Calculated properties

At the MS0 level, CrS (space group P63/mmc) (remark: not the ground state; doubtful) shows a formation energy of -0.6 eV/atom. Experiment gives CrS (phase not stated) a formation enthalpy of -37.2 kcal/mol (298 K).

At the LDA level, Pd5Co2Sn (space group I4/mmm, tetragonal) (remark: doubtful: it includes the strain energy of another functional's geometry) shows a formation energy of -0.2 eV/atom.

At the PBEsol level, Hf3Ru4Sb (space group R-3m, rhombohedral) shows a formation energy of -0.6 eV/atom.

According to PBEsol, Y3Ni3Cd2N2 (space group R-3m, rhombohedral) has a formation energy of -0.4 eV/atom.

At the LDA level, Ge2Ga2S5 (space group P-3m1, trigonal) (remark: doubtful: it includes the strain energy of another functional's geometry) shows a formation energy of -0.5 eV/atom.

At the r2SCAN level, WNi7 (space group Fm-3m, cubic) (remark: doubtful: it includes the strain energy of another functional's geometry) shows a formation energy of 0.1 eV/atom.

At the PBEsol level, CaLaAlSn (space group Amm2, orthorhombic) shows a formation energy of -0.6 eV/atom.

At the vdW-DF2 level, AuI (space group Cmcm) shows a formation energy of -0.3 eV/atom. In experiments on AuI (P42/ncm), the formation enthalpy is 0 eV/atom (298 K).

At the r2SCAN level, Cu2Ni3Sn2 (space group C2/m, monoclinic) shows a formation energy of 0.1 eV/atom.

According to r2SCAN, Zn3Sn5 (space group Pmmm, orthorhombic) has a formation energy of 0.3 eV/atom.

According to HSE06, In2AgAu3Sn3 (space group P3m1, trigonal) (remark: doubtful: it includes the strain energy of another functional's geometry) has a formation energy of -0.2 eV/atom.

According to PBEsol, NiRhAl4 (space group Cmmm, orthorhombic) has a formation energy of -0.6 eV/atom.

According to r2SCAN, Mn4AuC2As (space group P-6m2, hexagonal) has a formation energy of -0.1 eV/atom.

According to r2SCAN, WSeTe (space group P63mc) (remark: doubtful: it includes the strain energy of another functional's geometry) has a formation energy of -0.3 eV/atom.

According to MACE-MPA-0 (machine-learned potential), ScSbRu2O6 (space group C2/m, monoclinic) has a formation energy of -1.3 eV/atom.

At the PET-MAD-S 1.6 (machine-learned potential) level, ordered Cd0.2Hg0.6Zn0.2Se (space group Imm2, orthorhombic) shows a formation energy of -0.5 eV/atom.